Simulation summary

crystal	space group	system	functional	maximum atom-resolved spin moment [Bohr magnetons]
HfCo6Ga5	Cmmm	(010) surface, 12.2 Å film	PBEsol	0.000